crystal	symmetry	system	method	remark	result
intermetallic RuAl	Pm-3m	interstitial O atom	r2SCAN + defect scattering theory	not checked against measurements	residual resistivity per atomic percent in the dilute limit 4.57 μΩ cm per at.%
intermetallic Cu3Al	Pmmn	Al on the Cu site, the 2b Cu site, with the a axis shorter than b	LAK + defect scattering theory	not checked against measurements	isotropic average of the dilute-limit defect resistivity per at.% 2.46 μΩ cm per at.%
intermetallic CuAl	C2/m	Mg incorporated on the Al sublattice, the 2d Al site, cell with β = 125°	LAK + defect scattering theory	not checked against measurements	isotropic average of the dilute-limit defect resistivity per at.% 2.03 μΩ cm per at.%
calcium silicide CaSi	Cmcm	off-center N on the Si site	RPBE + defect scattering theory	not checked against measurements	isotropic average of the dilute-limit defect resistivity per at.% 47.1 μΩ cm per at.%
Ru	P6_3/mmc	substitutional Nb	LAK + defect scattering theory	-	isotropic average of the dilute-limit defect resistivity per at.% 2.73 μΩ cm per at.%
CuAl2	I4/mcm	Ge on Al's site	PBEsol + defect scattering theory	not checked against measurements	isotropic average of the dilute-limit defect resistivity per at.% 1.67 μΩ cm per at.%
zirconium silicide ZrSi2	Cmcm	P incorporated on the Si sublattice, the 4c Si site whose nearest neighbor is Si at 2.39 Å	RPBE + defect scattering theory	not checked against measurements	isotropic average of the dilute-limit defect resistivity per at.% 3.47 μΩ cm per at.%
PdSi	Pnma	off-center C on Si's site	RPBE + defect scattering theory	not checked against measurements	isotropic average of the dilute-limit defect resistivity per at.% 26.6 μΩ cm per at.%
tantalum silicide TaSi2	P6_222	off-center F on the Ta site	RPBE + defect scattering theory	not checked against measurements	isotropic average of the dilute-limit defect resistivity per at.% 77.1 μΩ cm per at.%
Al3Nb	I4/mmm	Co on Al's site, the 4d Al site, D022 structure	RPBE + defect scattering theory	not checked against measurements; only the initial slope, as a whole at.% may add far less; the functionals differ widely	isotropic average of the dilute-limit defect resistivity per at.% 156 μΩ cm per at.%
Ta	Im-3m	single vacancy	PBEsol + defect scattering theory	-	residual resistivity per atomic percent in the dilute limit 6.07 μΩ cm per at.%
nickel silicide NiSi2	Fm-3m	interstitial Al atom	RPBE + defect scattering theory	not checked against measurements; the real crystal may never be dilute in its defects	residual resistivity per atomic percent in the dilute limit 4.79 μΩ cm per at.%
zirconium silicide ZrSi	Cmcm	off-center Si on the Zr site	LAK + defect scattering theory	not checked against measurements	isotropic average of the dilute-limit defect resistivity per at.% 35.0 μΩ cm per at.%
intermetallic LiAl	Fd-3m	Li on the Al site	r2SCAN + defect scattering theory	not checked against measurements	residual resistivity per atomic percent in the dilute limit 63.0 μΩ cm per at.%
hafnium silicide Hf2Si	I4/mcm	off-center O on the Si site	RPBE + defect scattering theory	not checked against measurements	isotropic average of the dilute-limit defect resistivity per at.% 48.5 μΩ cm per at.%
ScSi	Cmcm	interstitial Sc	LAK + defect scattering theory	not checked against measurements; another form has nearly the same energy	isotropic average of the dilute-limit defect resistivity per at.% 40.7 μΩ cm per at.%
CoSi2	Fm-3m	Ga on Si's site	r2SCAN + defect scattering theory	not checked against measurements	residual resistivity per atomic percent in the dilute limit 1.47 μΩ cm per at.%
molybdenum silicide Mo3Si	Pm-3n	off-center N on the Mo site	RPBE + defect scattering theory	not checked against measurements	residual resistivity per atomic percent in the dilute limit 20.3 μΩ cm per at.%
intermetallic Ni5Al3	Cmmm	Ni vacancy defect, the 2a Ni site, with the a axis shorter than b	RPBE + defect scattering theory	not checked against measurements	isotropic average of the dilute-limit defect resistivity per at.% 12.3 μΩ cm per at.%
NbSi2	P6222	Al on Si's site	r2SCAN + defect scattering theory	not checked against measurements	isotropic average of the dilute-limit defect resistivity per at.% 5.79 μΩ cm per at.%; residual resistivity increase per at.% of defects along [100], dilute limit 6.91 μΩ cm per at.%; residual resistivity increase per at.% of defects along [001], dilute limit 3.55 μΩ cm per at.%
MoSi2	I4/mmm	Sb on Mo's site	RPBE + defect scattering theory	not checked against measurements; only the initial slope, as a whole at.% may add far less; may not be converged with the cell's size	isotropic average of the dilute-limit defect resistivity per at.% 503 μΩ cm per at.%
intermetallic Al5W	P6_322	off-center Cl on the W site	RPBE + defect scattering theory	not checked against measurements; only the initial slope, as a whole at.% may add far less	isotropic average of the dilute-limit defect resistivity per at.% 100 μΩ cm per at.%
titanium silicide TiSi2	Fddd	off-center F on the Ti site, with a the shortest axis and c the longest	RPBE + defect scattering theory	not checked against measurements	isotropic average of the dilute-limit defect resistivity per at.% 35.9 μΩ cm per at.%
intermetallic NiAl	Pm-3m	Ir incorporated on the Ni sublattice	r2SCAN + defect scattering theory	not checked against measurements	residual resistivity per atomic percent in the dilute limit 3.44 μΩ cm per at.%